Computed values

compound, space group, system, method, remark, result
ScInAlN3, Cm, -1.2% biaxial strain in the (001) plane, PET-MAD-S 1.6+D3(BJ) (machine-learned potential), -, average volume per atom 10.6 A^3/atom
LiInO, "P4/mmm, No. 123", -, DFT-PBE, -, density of states within about 0.2 eV of the Fermi energy 0.162 states/eV per atom; Fermi-surface average of vF 7.455 10⁵ m/s
NiCoIrTa, "Pmmm, No. 47", -, TPSS, -, net spin moment 0.19 μB per atom
β-copper(II) selenide, -, -, DFT-PBEsol, doubtful: it includes the strain energy of another functional's geometry, energy difference ΔE with respect to the P63/mmc phase -10.69 meV/atom